First-principles data

BaScLiSSe$_{2}$ (Cmcm), under biaxial strain of -1% in the (100) plane / HSE06 / calculated bandgap 2.03 eV
Rb3WO3F3 (R3) / optB88-vdW / calculated bandgap 4.28 eV
TiCu$_{2}$Si (P4/mmm) / HSEsol / calculated bandgap 0.00 eV
Hf$_{2}$NbTe$_{2}$ (I4/mmm) / rVV10 / calculated bandgap 0.00 eV